Task: estimate the hybrid DFT (HSE06) result for SrBi4Ti4O15 [Cmc21].
Answer: calculated bandgap energy 4.09 eV

Q: What does DFT (r2SCAN) give for γ-Ni₃₁Si₁₂?
A: The calculated bandgap energy is 0.00 eV.

Task: estimate the r2SCAN+rVV10 result for CsCu2NbTe4 [Pna21].
Answer: calculated bandgap energy 1.18 eV

Q: What does DFT (r2SCAN) give for the (11-20) surface of Ca4IrO6 [R-3c] (remark: on (11−20), next to Ca and O)?
A: The r2SCAN activation energy for dissociation of adsorbed H₂ is 0.28 eV, the dissociative adsorption barrier of gas-phase H₂ (r2SCAN) is 0.161 eV, the H₂ dissociated-state energy with the fragments next to each other (r2SCAN meta-GGA) is -0.07 eV and the r2SCAN TS energy for H₂ dissociation relative to the gas-phase molecule and clean surface is 0.16 eV.

Q: What does an independent-particle absorption spectrum (r2SCAN, shifted to HSE06's gap) give for Ca₃SbN [Pm-3m] (gap: HSE06, wavelength: 589, thickness: 500)?
A: The calculated absorption onset relative to the band gap is 0.02 eV, the 589 nm refractive index is 3.13 and the optical anisotropy Δn (589 nm) is 0.000.

Q: What does r2SCAN+rVV10 give for MnMo2Te4 [C2/m]?
A: The calculated bandgap energy is 0.42 eV.

Task: estimate the r2SCAN+rVV10 result for SrRhSb [Pnma].
Answer: V/N 23.3 Å³ per atom

Task: estimate the the study of a defect in DD-RSH-CAM (with r2SCAN's lattice and size correction) result for Fe at the In position (FeIn) in Ag₂In₂SiS₆ [Cc].
Answer: defect acceptor ionization energy EA − EV from DD-RSH-CAM 1.32 eV and min(ET − EV, EC − ET) for the deepest defect level in DD-RSH-CAM 1.32 eV

Task: estimate the hybrid DFT (HSE06) result for Cu2ZnSnTe2Se2 [C2].
Answer: valence band complexity factor Nv*K* from HSE06 0.9, smallest principal hole effective mass (HSE06) 0.40 m0, HSE06 hole effective mass along the heaviest direction 0.81 m0, smallest HSE06-calculated vertical energy distance from the hole band to the next band near the VB edge 0.05 eV, assured HSE06 complexity factor for holes 0.9 and assured hole density-of-states effective mass (HSE06) 0.52 m0

Q: What does DFT (r2SCAN) give for the (10-11) surface of ZrPd2P2 [P-3m1]?
A: The electron work function is 4.49 eV.

Task: estimate the r2SCAN+rVV10, against HSE06's band edges result for In at the Si position (InSi) in Ba₃SiS₅ [Pnma].
Answer: acceptor ionisation energy (EA − EV) 0.91 eV and depth of the deepest CTL from the closest band edge 0.91 eV

Task: estimate the HSEsol result for Ba4Sn11OsO16 [P1].
Answer: calculated bandgap energy 1.35 eV

Task: estimate the DFT (r2SCAN) result for Sr₂₃RhHf₄O₃₂ [Amm2].
Answer: largest atom-resolved magnetic moment 2.02 μB, magnetic polarization J 0.00 T and energy gain of the FM state over the most stable alternative spin configuration -3 meV per magnetic atom

Task: estimate the DFT (r2SCAN) result for the Ru₄AlGe₃ (11-20) surface [R3].
Answer: specific surface energy 2.12 J/m2

Task: estimate the derived from HSE06, and from the study of self-trapping (r2SCAN+rVV10, with the carrier's self-interaction removed), with any spin-orbit correction result for Ca3TeO6 [P21/c].
Answer: calculated self-trapped electron level above the VBM (any SOC correction included in the gap) 3.02 eV

Q: What does DFT (r2SCAN) give for Hf₃ZrN₄ [P6₃/mmc]?
A: The V/N is 11.7 Å³ per atom.

Q: What does hybrid DFT (HSE06) give for HfMoN₂ [R-3m]?
A: The ρ is 11.68 g cm⁻³ and the energy relative to competing phases is 220 meV per atom.

Task: estimate the r2SCAN+rVV10 result for LiSn₃ [Pm-3m].
Answer: V/N 24.2 Å³ per atom

Q: What does DFT (r2SCAN) give for Ni2Ta9S6 [P-62m]?
A: The magnetization M is 0.00 μ_B/atom.

Q: What does DFT (PBEsol) give for ScMn2Al5 [I4/mmm]?
A: The magnetization M is 0.00 μ_B/atom.

Task: estimate the hybrid DFT (HSE06) result for a neutral O vacancy in NaGaGe2O6 [C2/c] (O-rich).
Answer: defect formation enthalpy ΔHf 3.53 eV

Q: What does RPBE give for the In₃AlSb₄ (100) surface [P-43m] (remark: on (100), C nearest to In, O to Al and Sb)?
A: The E_ads(dissociated CO₂, adjacent fragments, RPBE) is 0.80 eV.

Task: estimate the r2SCAN+rVV10 result for Mg₃MoO₆ [R-3].
Answer: magnetization M 0.00 μ_B/atom

Task: estimate the hybrid DFT (HSE06) result for Sr₈Al₁₁SbO₂₄Se₂ [P-4].
Answer: calculated electronic band gap Eg with SOC included 2.88 eV, ρ 3.34 g cm⁻³ and energy relative to competing phases 59 meV per atom

Task: estimate the r2SCAN+rVV10 result for La₂InSi₂ [P4/mbm].
Answer: formation energy from the elements -0.77 eV/atom

Q: What does DFT (r2SCAN) give for the (120) surface of Y11Pd4Cd9 [Cmmm]?
A: The electron work function is 3.60 eV.

Q: What does an optimally tuned hybrid (PBE-based, with a spin-orbit correction) give for PbTa₂O₆ [Pnma]?
A: The calculated direct–fundamental bandgap difference (optimally tuned hybrid functional) is 0.08 eV.

Q: What does r2SCAN, without spin-orbit coupling, over all directions give for Mg₄HgS₅ [I-4]?
A: The average electron effective mass is 0.34 m0.

Task: estimate the r2SCAN+rVV10 result for La3SbO [Pm-3m].
Answer: minimum swap energy ΔE_swap over pairs of unlike atoms 2.36 eV

Q: What does DFT (r2SCAN) give for the (221) surface of Th3ScN [Pm-3m]?
A: The specific surface energy is 1.34 J/m2.

Q: What does RPBE give for the (110) surface of Mg2Pt [I4/mcm]?
A: The E_ads(N) from RPBE is 0.60 eV.

Task: estimate the r2SCAN+U result for CaPbTi2O6 [Amm2] (remark: the crystal is unstable).
Answer: energy required to liberate one O₂ molecule 5.33 eV per molecule